- the gas-phase dissociative electron attachment e⁻ + F3NO → NF3 + O⁻: B2GP-PLYP-D3(BJ)//ωB97X-D3(BJ) (remark: not checked against measurements) thermochemical threshold energy at 0 K 1.51 eV
- MnOCl + Cl⁻ channel of DEA to gaseous MnOCl₂: B2GP-PLYP-D3(BJ)//ωB97X-D3(BJ) (remark: not checked against measurements; spin-contaminated) thermochemical threshold energy at 0 K -1.22 eV
- Sb⁺ + H⁻ ion-pair channel in gas-phase electron–SbH collisions: B2GP-PLYP-D3(BJ)//ωB97X-D3(BJ) (remark: not checked against measurements; an atom's spin-orbit lowering may be too small) thermochemical threshold energy at 0 K 10.51 eV
- gas-phase dissociative electron attachment e⁻ + SbEtCl2 → SbCl2⁻ + C2H5: CCSD(T)//ωB97X-D3(BJ) (remark: not checked against measurements; a ground state's spin is unsure) thermochemical threshold energy at 0 K 0.53 eV
- gas-phase dissociative electron attachment e⁻ + Al(iBu)Cl2 → Al(iBu)Cl + Cl⁻: PBE0-D3(BJ)//ωB97X-D3(BJ) (remark: not checked against measurements) thermochemical threshold energy at 0 K 1.43 eV
- the gas-phase ion-pair formation e⁻ + ZnEt(NHMe) → Zn(NHMe)⁻ + C2H5⁺ + e⁻: B2GP-PLYP-D3(BJ)//ωB97X-D3(BJ) (remark: not checked against measurements) thermochemical threshold energy at 0 K 9.80 eV
- gas-phase dissociative ionization e⁻ + Ta(NtBu)(NEt2)3 → Ta(NtBu)(NEt2)2 + NEt2⁺ (rearranged) + 2 e⁻: PBE0-D3(BJ)//ωB97X-D3(BJ) (remark: not checked against measurements) thermochemical threshold energy at 0 K 9.03 eV
- gas-phase ion-pair formation e⁻ + ZnMe(NSi2H6) → ZnMe⁺ + NSi2H6⁻ + e⁻: r2SCAN-D4//ωB97X-D3(BJ) (remark: not checked against measurements) thermochemical threshold energy at 0 K 8.46 eV
- reaction Y(NH₂)₃(g) + e⁻ → Y(NH₂)₂(g) + NH₂⁺(g) + 2e⁻: CCSD(T)//ωB97X-D3(BJ) (remark: not checked against measurements) thermochemical threshold energy at 0 K 15.30 eV
- the gas-phase ion-pair formation e⁻ + GaMe2(OSiMe3) → GaMe2⁺ + OSiMe3⁻ + e⁻: ωB97M-V//ωB97X-D3(BJ) (remark: not checked against measurements) thermochemical threshold energy at 0 K 7.82 eV
- the gas-phase ion-pair formation e⁻ + AlH(NEtMe2) → AlH⁻ + NEtMe2⁺ + e⁻: CCSD(T)//ωB97X-D3(BJ) (remark: not checked against measurements) thermochemical threshold energy at 0 K 8.25 eV
- ReF₂ + O⁻ channel of DEA to gaseous ReOF₂: r2SCAN-D4//ωB97X-D3(BJ) (remark: not checked against measurements) thermochemical threshold energy at 0 K 5.59 eV
- gas-phase dissociative ionization e⁻ + SiH3(CH2Ph) → SiH3⁺ + CH2Ph + 2 e⁻: CCSD(T)//ωB97X-D3(BJ) (remark: not checked against measurements) thermochemical threshold energy at 0 K 11.31 eV
- the gas-phase dissociative ionization e⁻ + SnH2(AsH3) → SnH2 + AsH3⁺ + 2 e⁻: B2GP-PLYP-D3(BJ)//ωB97X-D3(BJ) (remark: not checked against measurements) thermochemical threshold energy at 0 K 10.23 eV
- GeF(NH₂) + F⁻ channel of DEA to gaseous GeF₂(NH₂): B2GP-PLYP-D3(BJ)//ωB97X-D3(BJ) (remark: not checked against measurements) thermochemical threshold energy at 0 K -0.24 eV
- process e⁻ + AlCl₃(AsH₃) → AlCl₂(AsH₃)⁻ + Cl (DEA, gas phase, product anion as loosely associated fragments): ωB97M-V//ωB97X-D3(BJ) (remark: not checked against measurements) thermochemical threshold energy at 0 K 3.04 eV